Calculations on CuCrBr4 [P2/m] with vdW-DF2 yield a magnetization M of 0.50 Bohr magnetons per atom.